First-principles data

Crystal; Space group; Case; Method; Remark; Emission FWHM at 0 K for electron capture in charge state +1 [eV]; Emission FWHM at 0 K for hole capture in charge state 0 [eV]
3C-SiC; F-43m, No. 216; substitutional vanadium impurity at the Si site, net spin 0 μB at charge +1 and 1 μB at charge 0; DD-r²SCAN; such values missed their lab check; 0.43; 0.41